DFT results

Compound	Space group	Case	Functional	Remark	Smallest-magnitude principal value of the ²⁷Al hyperfine tensor [MHz]	Aluminum-27 A-tensor principal value ranked second by magnitude [MHz]	Aluminum-27 A-tensor principal value with the largest magnitude [MHz]
α-Al2O3	R-3c	C on Al's site next to Hf on Al's site, charge +1, spin 1/2, about C3 symmetry, nucleus: Al with 6 O at 1.84 to 1.96 Å, 2.95 Å from the atom with the most spin, mean of 3 alike	HSE06 hybrid DFT	this charge is never the stable one; the isotropic part lacks core polarization	4.40	4.82	7.44
wurtzite aluminum nitride	#186	substitutional antimony on the nitrogen site, charge +2, spin 1, about Cs symmetry, nucleus: Al with 4 N at 1.87 to 2.04 Å, 1 Sb at 2.56 Å and 3 Al at 2.57 to 2.58 Å, 2.56 Å from the atom with the most spin	HSE06 hybrid DFT	the isotropic part lacks core polarization	-13.6	-21.8	-22.3